At the r²SCAN level, manganese solute at the Σ9 (221)[1-10] coincidence-site-lattice symmetric tilt boundary in bcc molybdenum (one solute per 0.89 nm² of boundary area) (remark: this method missed its lab check) shows a segregation energy at the most stable site, relative to a substitutional site in bulk Mo (negative = favorable segregation) of -0.90 eV.